Calculated properties

Formula	Space group	Functional	Formation energy per atom [eV per atom]
Ca2MgSe3	Immm	PET-MAD-S 1.6 (machine-learned potential)	-2.02